Calculated properties

r2SCAN meta-GGA run on SrNiH6 in R-3m finished: hole mass (harmonic mean over directions) = 0.536 m_e
EAM (force field) run on Ni₄PdFe in C2/m, no. 12, (100) slab, 15.1 Å thick layer finished: surface energy = 1.90 J/m2
HSE06 hybrid DFT run on RbICl in P1̄, no. 2 finished: calculated widest gap near the Fermi level = 3.001 eV, calculated gap between filled and empty levels = 3.001 eV
DFT (PBEsol) run on Fe₂YLaCGe₂ in Cm, no. 8 finished: lattice constant a = 10.78 Å, lattice constant b = 4.012 Å, lattice constant c = 6.938 Å, density = 7.084 g/cm³, mean distance to the nearest neighbour = 2.179 Å, β of the conventional cell = 129.1 °
DFT (PBEsol) run on Y₂LaMg₂ in Cmcm, no. 63 finished: lowest optical phonon at the zone centre (negative if imaginary) = 19.58 cm⁻¹
GAM run on PtAcI, neutral Ac vacancy defect in a sheet, periodic cell with 24 atoms (remark: doubtful) finished: work function = 4.68 eV
DFT (PBEsol) run on ScNaRb₂Br₆ in I4/m, no. 87, I atom occupying a Br lattice site (2-fold site), sublattice concentration 1/30 finished: substitution energy = 0.58 eV
TM run on Sn₄NbTi in I4/mcm, no. 140 finished: density of states within about 0.4 eV of the Fermi level = 0.658 states/eV per atom
PBEsol+DMFT run on Cu₂Nb in P6₃/mmc, no. 194, (101̄0) slab, 4.2 Å thick layer finished: largest lasting moment of a d shell in the paramagnet = 0.275 μB, largest instantaneous moment of a d shell = 1.807 μB, mass enhancement of the quasiparticles = 1.159
mTASK run on Ag₂Sc₂Sr₂Te₃Se₃ in Amm2, no. 38 finished: onset of strong absorption (10 per μm) = 2.635 eV, reflectance at 589 nm = 23.41 %, refractive index at 589 nm = 2.874, extinction coefficient at 589 nm = 0.042, refractive index at 193 nm = 2.058, extinction coefficient at 193 nm = 1.470
HSE06 hybrid DFT run on HgGeF₆ in R3̄, no. 148, neutral Li interstitial, periodic cell with 32 atoms finished: calculated widest gap near the Fermi level = 4.520 eV, calculated gap between filled and empty levels = 0.000 eV
N12 run on GaZn₈Ag₂ in C2/m, no. 12, (100) slab, 6.7 Å thick layer finished: density of states within about 0.2 eV of the Fermi level = 0.270 states/eV per atom
HSE06 hybrid DFT run on Pd₂Pt₇NiCo₂ in I4mm, no. 107 (remark: doubtful: it includes the strain energy of another functional's geometry) finished: formation energy = -0.27 eV/atom
PET-OMat-S (machine-learned potential) run on GaNiHf in P6̄2m, no. 189 finished: volume = 15.5 Å³/atom
HSE06 hybrid DFT run on SnAuPd₃ in C2/c, no. 15, (001) slab, 9.2 Å thick layer finished: calculated band gap = 0.00 eV
r2SCAN+rVV10 run on Ru2Ni3Al5 in Cmmm finished: calculated band gap = 0.00 eV
r2SCAN meta-GGA run on AlCoIr₂, slab cut parallel to the (112̄0) plane, thickness ≈ 8 Å, Zn substituted for the outermost Al finished: density of states within about 0.2 eV of the Fermi level = 0.784 states/eV per atom, spin polarisation near the Fermi level = -8.94 %, largest spin moment on one atom = 2.024 μB
r2SCAN+D4 run on Zn₆Ag₅La₃ in C2/m, no. 12, neutral La vacancy defect (18-fold site), periodic cell with 28 atoms finished: density of states within about 0.4 eV of the Fermi level = 0.523 states/eV per atom
HSE06 hybrid DFT run on Zr6Al2P in P31m, neutral Zr-on-Al antisite, 54-atom cell, from the pure elements (remark: doubtful: it includes the strain energy of another functional's geometry) finished: formation energy = 1.86 eV
r2SCAN meta-GGA run on AgTiF₆ in P1̄, no. 2, neutral F vacancy defect (site 1 of 3), periodic cell with 32 atoms (remark: doubtful) finished: net spin moment of the cell = 3 μB, largest spin moment on one atom = 0.592 μB
HSE06 hybrid DFT run on Zn₂Ba₃P₄ in C2/m, no. 12 finished: calculated widest gap near the Fermi level = 0.223 eV, calculated gap between filled and empty levels = 0.223 eV
r2SCAN+SOC run on Cd₂RaP₂ in P3̄m1, no. 164 finished: mean electron effective mass = 0.10 m_e
HSE06 hybrid DFT run on AlGaCa₆, slab cut parallel to the (100) plane, ~13 Å thick ({110} of the parent tetragonal lattice), outermost Al replaced by Cd finished: work function = 2.93 eV
DFT-LDA run on delafossite CuLaO₂ in R3̄m, no. 166, Cr atom occupying a Cu lattice site, sublattice concentration 1/8 (remark: doubtful) finished: calculated widest gap near the Fermi level = 0.591 eV